Calculated properties

1. hexagonal Co3CrTi2 in P63/mmc, No. 194: GGA-PBE largest local magnetic moment (spin contribution) 0.000 μB
2. rhombohedral ordered MnZr0.5Ti0.5O3 in R3, No. 146: GGA-PBE largest local magnetic moment (spin contribution) 4.287 μB
3. tetragonal NiFe2F6 in P42/mnm, No. 136: r²SCAN largest local magnetic moment (spin contribution) 3.690 μB
4. HfMoN2F2 in P-4m2: GGA-PBE largest local magnetic moment (spin contribution) 1.456 μB
5. CsPdCoF5 in Imma: r²SCAN largest local magnetic moment (spin contribution) 2.760 μB
6. Pb2TiTaO6 in P4/mmm, -0.5% uniaxial strain along [100]: GGA-PBE (remark: doubtful) largest local magnetic moment (spin contribution) 0.464 μB
7. triclinic NiLi6B4O10 in P-1, No. 2: r²SCAN largest local magnetic moment (spin contribution) 1.700 μB
8. monoclinic VLi2O3 in Cc, No. 9, spins ferromagnetic: GGA-PBE largest local magnetic moment (spin contribution) 0.814 μB